DFT results

According to PBE0-D3(BJ)//ωB97X-D3(BJ), gaseous PtMe2(cod) (name: (1,5-cyclooctadiene)dimethylplatinum) (remark: not checked against measurements) has a vertical ionisation energy (VIE) of 7.72 eV and an IE_ad of 7.51 eV.
According to B2GP-PLYP-D3(BJ)//ωB97X-D3(BJ), gaseous YCl3(NHMe2) (name: trichloro(dimethylamine)yttrium) (remark: not checked against measurements) has a vertical ionisation energy (VIE) of 10.66 eV, an AIE (cation is a loosely bound fragment complex) of 9.38 eV, an adiabatic electron affinity of 0.41 eV and a vertical electron detachment energy of the anion of 1.25 eV.
At the B2GP-PLYP-D3(BJ)//ωB97X-D3(BJ) level, gaseous AlH(NHMe) (name: hydrido(methylamido)aluminium) (remark: not checked against measurements) shows a vertical ionisation energy (VIE) of 7.58 eV, an IE_ad of 6.70 eV, a vertical EA of 0.54 eV, an adiabatic electron affinity of 0.89 eV and a vertical electron detachment energy of the anion of 1.18 eV.
At the ωB97M-V//ωB97X-D3(BJ) level, gaseous BeF2 (name: beryllium difluoride) (remark: not checked against measurements; unsure, as CCSD(T) disagrees) shows a vertical ionisation energy (VIE) of 15.09 eV and an IE_ad of 14.76 eV.
At the r²SCAN-D4//ωB97X-D3(BJ) level, gaseous Et2S2 (name: diethyl disulfide) (remark: this method's mean absolute error is over its lab check's limit) shows a vertical ionisation energy (VIE) of 8.42 eV and an adiabatic electron affinity of 0.34 eV.
According to ωB97M-V//ωB97X-D3(BJ), gaseous GeH2Et2 (name: diethylgermane) (remark: not checked against measurements) has a vertical ionisation energy (VIE) of 9.90 eV and an IE_ad of 8.95 eV.
At the ωB97M-V//ωB97X-D3(BJ) level, gaseous ZnMe(hmds) (name: (bis(trimethylsilyl)amido)(methyl)zinc) (remark: not checked against measurements) shows a vertical ionisation energy (VIE) of 8.40 eV and an IE_ad of 7.93 eV.
According to ωB97M-V//ωB97X-D3(BJ), gaseous SiHF (name: fluorosilylene) has a vertical ionisation energy (VIE) of 9.67 eV, an IE_ad of 9.45 eV and an adiabatic electron affinity of 0.62 eV.
At the PBE0-D3(BJ)//ωB97X-D3(BJ) level, gaseous SiH3(hfac) (name: (hexafluoroacetylacetonato)silane) (remark: not checked against measurements) shows a vertical ionisation energy (VIE) of 10.32 eV, an AIE (cation is a loosely bound fragment complex) of 9.05 eV, a vertical EA of 1.27 eV, an adiabatic electron affinity of 2.16 eV and a vertical electron detachment energy of the anion of 2.85 eV.
At the B2GP-PLYP-D3(BJ)//ωB97X-D3(BJ) level, gaseous GeH4 (name: germane) shows a vertical ionisation energy (VIE) of 12.30 eV.
According to PBE0-D3(BJ)//ωB97X-D3(BJ), gaseous TaCl4(OPh) (name: tetrachloro(phenoxo)tantalum) (remark: not checked against measurements) has a vertical ionisation energy (VIE) of 8.89 eV, an IE_ad of 8.32 eV, a vertical EA of 1.58 eV, an adiabatic electron affinity of 2.15 eV and a vertical electron detachment energy of the anion of 2.51 eV.
According to r²SCAN-D4//ωB97X-D3(BJ), gaseous NiHF (name: fluorohydridonickel) (remark: not checked against measurements; not a one-electron transition, so may not be a spectrum's first strong band) has a vertical ionisation energy (VIE) of 11.27 eV.